Computed values

hydroxylated (-111) surface of monoclinic ZrO2 with 4.5 bridging OH groups per nm², Cl atom (bonded to B; accepting an H bond from O) of intact adsorbed BCl3, coverage 0.75 × 10¹⁴ cm⁻² by r2SCAN ΔSCF on r2SCAN+rVV10 geometries (remark: its lab check passed, but had no case like this; a bond of the surface opens) -> Cl 2p3/2 binding energy (referenced to the vacuum level of the adsorbate-free surface, calibrated to one measured line) 204.34 eV
aluminum nitride, Mg(Al)-C(N) complex, q = -1, S = 1/2, approximately C_3v symmetry by HSE06 -> integrated spin density summed over all Al sites 0.05 electrons, integrated spin density summed over all C sites 0.68 electrons, integrated spin density summed over all Mg sites 0.08 electrons, integrated spin density summed over all N sites 0.19 electrons
silicon, N(i)-Ge(Si) complex, net magnetization 1 μB (q = 0), 0 μB (q = -1), metastable geometry for q = 0 by HSE06 -> transition level ε(1-/0) measured from the VBM 0.35 eV, transition level ε(1-/0) measured down from the CBM 0.79 eV
cubic cobalt disilicide (Fm-3m), added Ir atom, kick-out configuration on an Co site by r2SCAN -> QTAIM atomic charge q(Ir) -2.65 e, μ(Ir) 0 μB, Ω_rel 10.8 Å³, d_min(Ir-Si) 2.42 Å
β-phase Si3N4(0001) with mixed surface termination, 6.0 NH2 plus 6.0 NH per nm², etch step (*N)SiF3 + HF(g) → *NH + SiF4(g) (HF breaking the last Si-N back bond; once the site has reacted with 2 HF; the site also has a dative bond), 1.50 nm² supercell by RPBE//r2SCAN+rVV10 (remark: not checked against measurements; other bonds change too; the by-product is still bonded; the reference surface relaxed to a lower form) -> energy of reaction from the isolated reactants to the adsorbed products, without desorption -1.14 eV, desorption energy (E_des) of the gas-phase product -0.11 eV
MgZnO2 (Pmc2₁) containing 6.6×10²⁰ cm⁻³ In dopants on Mg sites (In occupancy of 3.12% of the Mg sites), atomically ordered alloy, neutral dopants on a regular lattice, r2SCAN cell of the dopant-free crystal, SOC off by LAK on r2SCAN geometries (remark: not checked against measurements) -> Fermi energy referenced to the CBM (RBA, dopant-free host, same electron density) 0.740 eV, N(EF) of the undoped host with rigid bands filled to the same electron concentration 1.6e+21 per eV per cm³
a-InGaO (In:Ga = 1:1), O atom (bonded to 2 In and 1 Ga; 2.91 Å from the defect) at interstitial H (charge -1; as H on metal; nearest metals In at 1.8 Å, In at 2.0 Å, Ga at 3.1 Å, Ga at 3.5 Å and Ga at 3.7 Å) by HSE06 on r2SCAN geometries (remark: such values missed their lab check; a learned potential made the glass; usually not the lowest form at this charge) -> ¹⁷O quadrupolar coupling constant C_Q 4.63 MHz
surface reaction SiHCH3_ads → CH3_ads + SiH_ads at the Si/Ti-terminated (0001) surface of Ti5Si3 by harmonic transition-state theory on rev-vdW-DF2 (remark: this method missed its lab check on barriers; the program warned about an electronic state; the barrier may be too low, as DFT didn't follow the whole path) -> log10(k1/s⁻¹), forward step, T = 200 °C 3.0, log10(k1/s⁻¹), forward step, T = 300 °C 5.0, log10(k1/s⁻¹), forward step, T = 400 °C 6.3, log10 of the backward rate constant in site⁻¹ s⁻¹ at 300 °C and unit coverages 0.3
cubic tantalum (Im-3m), randomly placed Ga atoms on Ta sites, N_defects/N_sites = 12.0/100 by PBEsol -> Fermi-level DOS per atom 1.0 states/(eV atom)
amorphous InGaZnO_x (In/Ga/Zn molar ratio 2/3/1), O atom (bonded to 1 In and 2 Ga; 3.14 Å from the defect) at an O vacancy (charge +2; the missing O was bonded to 1 In, 2 Ga and 1 Zn; nearest metals In at 2.0 Å, Ga at 2.0 Å, Zn at 2.2 Å, Ga at 2.4 Å and Ga at 3.4 Å) by r2SCAN (remark: such values missed their lab check; a learned potential made the glass; includes a lasting rearrangement of the glass) -> ¹⁷O quadrupolar coupling constant C_Q 5.84 MHz, electric field gradient asymmetry parameter 0.65
hydroxylated α-Al2O3(0001), with 15.3 bridging OH per nm², surface O atom (bonded to H and 2 Al, and to Mg of the adsorbate; level with the adsorbate-free surface's top heavy atom; one of 3 alike) beside intact adsorbed Mg(EtCp)2, coverage 0.73 per nm² by r2SCAN on r2SCAN+rVV10 geometries (remark: partly dissociated, with a bond stretched by over 18%) -> Bader atomic charge q(O) in the electronic ground state -1.49 e, q_Bader(O) with the core hole (hole charge included) -0.94 e, spread of the O 1s initial-state shifts across like atoms (highest minus lowest) 0.31 eV
low quartz (silica), Ga(Si)-As(Si) complex, charge -1, spin 1/2, about C1 symmetry, nucleus: Ga with 4 O at 1.80 to 1.82 Å, part of the defect, 3.25 Å from the atom with the most spin by HSE06 (remark: this charge is never the stable one) -> ⁶⁹Ga quadrupolar coupling constant CQ 6.96 MHz, asymmetry parameter η 0.40, net spin within the atom's Voronoi cell 0.006 electrons, integrated s spin density inside the atomic PAW sphere 0.003 electrons, Np↑ − Np↓ in the atom's PAW sphere 0.005 electrons, Nd↑ − Nd↓ in the atom's PAW sphere 0.001 electrons